Computed values

## wurtzite AlN, nearest-neighbor Y_Al–Zn_Al pair, charge 0, spin 1/2, about Cs symmetry, nucleus: Zn with 4 N at 1.97 to 2.07 Å, part of the defect, 2.07 Å from the atom with the most spin
HSE06 hybrid DFT results
remark: the isotropic part lacks core polarization
⁶⁷Zn A-tensor principal value closest to zero: -25.3 MHz
⁶⁷Zn HFC tensor eigenvalue of intermediate magnitude: -37.5 MHz
principal component of A(⁶⁷Zn) with the largest absolute value: -42.8 MHz

## wurtzite ZnO, nearest-neighbor N_O–Na_Zn pair, charge -1, spin 1/2, about C3v symmetry, nucleus: Zn with 4 O at 1.97 to 2.00 Å, 2.89 Å from the atom with the most spin
HSE06 hybrid DFT results
remark: the isotropic part lacks core polarization
⁶⁷Zn A-tensor principal value closest to zero: -4.97 MHz
⁶⁷Zn HFC tensor eigenvalue of intermediate magnitude: -6.38 MHz
principal component of A(⁶⁷Zn) with the largest absolute value: -6.38 MHz